DFT results

| Crystal | System | Theory | Remark | Result |
|---|---|---|---|---|
| unsupported 6-cation-layer Hf0.5Zr0.5O2 (001) slab cleaved from the tetragonal P42/nmc phase | indexing cell: 3.6 × 3.6 × 5.2 Å, cation order: alternating Hf/Zr planes, NH3 coverage: 2 per 26 Å² cell on each face | r2SCAN+rVV10 | not checked against measurements; it may have no barrier to the lower form; only metastable | mean cation Bader charge in cation layer 1 (counted from the surface, mean of both faces) 2.62 e; mean cation Bader charge in cation layer 2 (counted from the surface, mean of both faces) 2.67 e; mean cation Bader charge in cation layer 3 (counted from the surface, mean of both faces) 2.67 e |
| unsupported 8-cation-layer HfO2 (112) slab cleaved from the tetragonal P42/nmc phase | indices referred to a 3.6 × 3.6 × 5.2 Å cell, 1 O adsorbed as peroxide per 36 Å² surface cell on each side | r2SCAN+rVV10 | not checked against measurements | mean cation Bader charge in cation layer 1 (counted from the face with the higher vacuum level) 2.60 e; mean cation Bader charge in cation layer 2 (counted from the face with the higher vacuum level) 2.64 e; mean cation Bader charge in cation layer 3 (counted from the face with the higher vacuum level) 2.68 e; mean cation Bader charge in cation layer 4 (counted from the face with the higher vacuum level) 2.67 e; mean cation Bader charge in cation layer 5 (counted from the face with the higher vacuum level) 2.65 e; mean cation Bader charge in cation layer 6 (counted from the face with the higher vacuum level) 2.69 e |
| a free-standing (110) film of 6 cation layers cut from tetragonal (P42/nmc) ZrO2 | indexed on a 3.6 × 3.6 × 5.2 Å cell, with 1 × (3 O replaced by 2 N) on each face per 26 Å² cell | r2SCAN+rVV10 | not checked against measurements; it may have no barrier to the lower form; only metastable | mean cation Bader charge in cation layer 1 (counted from the face with the higher vacuum level) 2.47 e; mean cation Bader charge in cation layer 2 (counted from the face with the higher vacuum level) 2.59 e; mean cation Bader charge in cation layer 3 (counted from the face with the higher vacuum level) 2.68 e; mean cation Bader charge in cation layer 4 (counted from the face with the higher vacuum level) 2.68 e; mean cation Bader charge in cation layer 5 (counted from the face with the higher vacuum level) 2.58 e; mean cation Bader charge in cation layer 6 (counted from the face with the higher vacuum level) 2.41 e |
| free-standing (01-11) film of 3 cation layers cut from hexagonal (P-3m1) La2O3 | indices based on a 3.9 × 3.9 × 6.1 Å unit cell, bare surfaces | r2SCAN+rVV10 | not checked against measurements | mean cation Bader charge in cation layer 1 (counted from the surface, mean of both faces) 2.07 e; mean cation Bader charge in cation layer 2 (counted from the surface, mean of both faces) 2.08 e |